Calculated properties

amorphous InGaZnO4 with 6.9 OH groups/nm², C atom (bonded to 3 H and C; one of 6 alike) of intact adsorbed SiH2(NHtBu)2, coverage 0.43 per nm² | r2SCAN+rVV10 (remark: one small patch, and a learned potential made the glass; the surface is metastable, as it has a lower form; a bond of the surface opens) | length of the C–H bond 1.09 Å | bonded C–C distance 1.53 Å | vertical offset Δz from the highest non-H atom of the pre-adsorption surface 4.5 Å